DFT results

Task: estimate the TM result for the tin phosphide SnP₂ (Pa3̄).
Answer: electronic density of states near the Fermi level (within about 0.4 eV) 0.179 states/eV per atom

In the lab, Ar (Fm-3m) shows an electron mass of 0.5 m_e (solid, from Wannier series of Xe impurity, impurity exciton spectra).
Q: What does DFT-LDA give for fcc Ar (Fm3̄m)?
A: The average electron effective mass is 0.60 m0.

Q: What does PBE0 give for Ca2TeSe2 (I4/mmm)?
A: The theoretical min. direct gap is 2.378 eV and the median photon energy of the optical transitions is 5.282 eV.

Task: estimate the r2SCAN meta-GGA result for Ta₅PbC₃Ge₃ (P3m1).
Answer: mean atomic volume 18.2 A^3/atom

Q: What does TASK give for the lutetium palladium boride LuPd₃B (Pm3̄m)?
A: The electronic density of states near the Fermi level (within about 0.2 eV) is 0.444 states/eV per atom.

Task: estimate the r2SCAN meta-GGA result for the scandium aluminum nitride Sc₉Al₃N₂ (P3̄m1) (pressurized to 4 GPa).
Answer: mean atomic volume 17.9 A^3/atom

Task: estimate the GGA-PBEsol result for the strontium zirconium antimonide SrZrSb₂ (R3̄m).
Answer: electronic density of states near the Fermi level (within about 0.2 eV) 0.246 states/eV per atom and average v_F 5.973 10⁵ m/s

Q: What does optB88-vdW give for the cesium iridium sulfide Cs₄IrS₄ (C2/m) (uniaxially strained by +3% along [100]) (remark: not the ground state)?
A: The largest local magnetic moment (spin contribution) is 1.368 μ_B.

Task: estimate the PBEsol+DMFT result for the vanadium tungsten antimonide V₃W₃Sb₂ (R32).
Answer: theoretical VBM–CBM gap 0.00 eV

Q: What does RPA@r²SCAN give for intermetallic Mo₃Co₃Al₂ (R32)?
A: The formation enthalpy is 0.00 eV per atom.

Q: What does r2SCAN meta-GGA give for CaGe2P2 (R-3m) (-0.8% biaxial strain in the (0001) plane)?
A: The out-of-plane strain normal to (0001) is 0.557 %.

Task: estimate the r²SCAN+D3(BJ) result for the scandium iodide ScI₃ (P6₃/m) (P63 before optimization).
Answer: mean atomic volume 41.8 A^3/atom

Task: estimate the r²SCAN+rVV10 result for CoC₄N₂H₄Br₂ (Cmmm).
Answer: magnetic moment per atom 0.23 Bohr magnetons per atom

Task: estimate the GGA-PBEsol result for intermetallic Co₈Cu (I4/mmm).
Answer: mean atomic volume 10.5 A^3/atom

Task: estimate the r2SCAN meta-GGA result for Pb4GaTaO8 (Cmmm) (at 6 GPa).
Answer: mean atomic volume 13.8 A^3/atom

Task: estimate the SevenNet-l3i5 (machine-learned potential) result for the scandium oxide Sc₆O (P3̄1m).
Answer: lowest optical phonon frequency at Γ (imaginary shown as negative) 122.9 cm-1